Computed values

With PET-OMat-S (machine-learned potential), we obtain for Ti3ScSi2 (space group Fmm2, orthorhombic) (remark: without LO-TO splitting) a maximum zone-center phonon frequency (no LO-TO splitting) of 392 cm^-1.
Calculations on SnNiPd2 (space group P4/nmm, tetragonal) with HSE06 hybrid DFT yield an elastic modulus C33 of 194.1 GPa, an elastic modulus C44 of 76.87 GPa, a polycrystalline Poisson's ratio ν (Hill average) of 0.379, a longitudinal sound velocity vl (polycrystalline) of 4.579 km s⁻¹, a polycrystalline shear wave velocity of 2.019 km s⁻¹ and a θD^el of 276.3 K.